Compound	Symmetry	Theory	Largest atom-resolved magnetic moment [Bohr magnetons]	Saturation magnetic polarisation Js [T]	Absolute DOS spin polarization at EF [%]	Energy gain of the FM state over the most stable alternative spin configuration [meV per magnetic atom]
Ni4O5	Cmcm	r2SCAN meta-GGA	1.68	0.01	36	-120